Simulation summary

## γ-InSe (R3m) doped with Cd on 2% of the In sites (3.4×10²⁰ cm⁻³), bulk layered crystal, periodic array of neutral dopants, site beside 3 Se and 1 In (in its layer's upper half, along z), at the undoped r2SCAN+rVV10 lattice, site symmetry 3m, no spin-orbit coupling
LAK on r2SCAN+rVV10 geometries results
remark: not checked against measurements; another form is close in energy, and other methods may prefer it
E_VBM − EF: 0.222 eV
E_CBM − EF: 1.360 eV

## SiGe:Zn (F-43m, [Zn] = 1.5×10²¹ cm⁻³, 6.25% of the Si sublattice), ordered alloy, periodic array of neutral dopants, at the undoped r2SCAN lattice, no spin-orbit coupling
LAK on r2SCAN geometries results
remark: not checked against measurements
rigid-band Fermi energy measured downward from the valence band edge of the dopant-free host at matched hole density: 0.660 eV
g(EF) of the undoped host in the rigid-band model at equal hole concentration: 7.8e+21 per eV per cm³

## manganese-doped InP (F-43m) with a dopant concentration of 6.1×10²⁰ atoms/cm³ (3.12% of the indium replaced), periodic array of neutral dopants, at the undoped r2SCAN+rVV10 lattice, site symmetry -43m, no spin-orbit coupling
TASK on r2SCAN geometries results
remark: not checked against measurements
rigid-band Fermi energy measured downward from the valence band edge of the dopant-free host at matched hole density: 0.183 eV
g(EF) of the undoped host in the rigid-band model at equal hole concentration: 5.1e+21 per eV per cm³

## nitrogen-doped ZnSe (F-43m) with a dopant concentration of 3.4×10²⁰ atoms/cm³ (1.56% of the selenium replaced), periodic array of neutral dopants, at the undoped r2SCAN lattice, no spin-orbit coupling
TASK on r2SCAN geometries results
remark: not checked against measurements
E_VBM − EF: 0.087 eV
E_CBM − EF: 2.795 eV